Calculated properties

At the r2SCAN+D3(BJ) level, SnZrS2Se2 [C2/m] shows an average distance from the Zr site to its 6 nearest neighbors of 2.628 angstrom.

According to HSE06+D3, Hf2Zr2S5Se3 [Pm, No. 6] has an average distance from the Zr site to its 6 nearest neighbors of 2.606 angstrom.

According to DFT-r2SCAN, ZrSnPt2S8 [C2/m, No. 12] has an average distance from the Zr site to its 6 nearest neighbors of 2.577 angstrom.

According to DFT-r2SCAN, ZrMoSn2S8 [C2/m, No. 12] has an average distance from the Zr site to its 6 nearest neighbors of 2.574 angstrom.

At the r2SCAN+rVV10 level, ZrPtS3Se [Pm] shows an average distance from the Zr site to its 6 nearest neighbors of 2.587 angstrom.

At the HSE06+D3 level, ZrSn2S4Se2 [C2/m, No. 12] shows an average distance from the Zr site to its 6 nearest neighbors of 2.650 angstrom.

At the r2SCAN+D3(BJ) level, ordered Zr0.5Ti0.5Se2 [C2, No. 5] shows an average distance from the Zr site to its 6 nearest neighbors of 2.667 angstrom.

According to r2SCAN+rVV10, ZrTiSe3Te [Cm, No. 8] has an average distance from the Zr site to its 6 nearest neighbors of 2.712 angstrom.